Simulation summary

Compound & Symmetry & Case & Theory & Work function [eV] \\
\hline
Ta-Nb-W compound TaNb$_2$W$_8$ & C2/m & (100) surface plane, 7.8 Å film & HSEsol & 3.95 \\
Ti-Co-Sn compound Ti$_4$CoSn & P4/mcc & (101) surface plane, 8.0 Å film & r²SCAN & 3.90 \\
Ca-Sc-Au compound CaScAu$_4$ & - & (110)-oriented film, about 10 Å thick, with Ag for the outermost Au & r²SCAN & 3.49 \\
Ta-W-Mo compound Ta$_2$W$_2$Mo & R$\bar{3}$m & (0001) surface plane, 13.7 Å film & LDA & 3.59 \\